Calculated properties

Q: What does M06-2X give for Ca3Ga3Si2SbO14 in P321?
A: The computed band gap is 8.7 eV.

Task: estimate the HSE06 hybrid DFT result for PtGa in Pm-3m.
Answer: computed band gap 0.0 eV
As measured, PtGa (B20, P213) has a band gap of 0 eV (a metal, no gap).

Task: estimate the DFT (PBEsol) result for zinc blende indium(III) nitride (5 GPa).
Answer: computed band gap 0.0 eV
In the lab, InN (zincblende, F-43m) at ambient pressure shows a band gap of 0.61 eV (direct).

Task: estimate the HSEsol result for PtAg₃Au₃In₅ in P3m1, trigonal.
Answer: computed band gap 0.0 eV

Q: What does HISS+SOC give for Cs₂AgAuS₂ in P6̄m2, hexagonal (P6̄m2 ordering, 0% unlike pairs)?
A: The computed band gap is 0.7 eV.

Task: estimate the HSEsol result for Rb2GeBr2I2 in I4/mmm.
Answer: computed band gap 1.6 eV

Q: What does r2SCAN meta-GGA give for FeCo₂Ni in I4̄m2, tetragonal?
A: The computed band gap is 0.0 eV.

Task: estimate the DFT (PBEsol) result for Mg₂Pd₅Ag₃Au₂ in Cm, monoclinic.
Answer: computed band gap 0.0 eV

Task: estimate the HISS result for niobium ditelluride in P6̄m2, hexagonal (-3% [11̄00] uniaxial strain).
Answer: computed band gap 0.0 eV
Experiment gives unstrained NbTe2 (phase not stated) a band gap of 0 eV (metallic, no gap).

Task: estimate the GW (G0W0@HSE06) result for wolframite-type indium niobate (+0.5% [010] uniaxial strain).
Answer: computed band gap 5.2 eV

Q: What does DFT (PBEsol) give for Rh₂Ir₃Pt₃ in C222, orthorhombic?
A: The computed band gap is 0.0 eV.

Task: estimate the HSE06 hybrid DFT result for Ca3As2 in P63/mmc.
Answer: computed band gap 2.0 eV

Task: estimate the DFT (PBEsol) result for MgNi₆As₄ in P6̄m2, hexagonal.
Answer: computed band gap 0.0 eV

Task: estimate the DFT (PBEsol) result for FeTaNbO₆ in Cm, monoclinic (spin spiral, turn angle 120°) (remark: doubtful: the gap is so narrow that the bands may be crossed or inverted).
Answer: computed band gap 0.1 eV

Task: estimate the HSE06 hybrid DFT result for AlBNSb in P3m1, trigonal.
Answer: computed band gap 0.0 eV

Q: What does r2SCAN meta-GGA give for UCu₂P₂O₁₀ in C2/m, monoclinic ((010) in-plane biaxial strain of +3%)?
A: The computed band gap is 1.5 eV.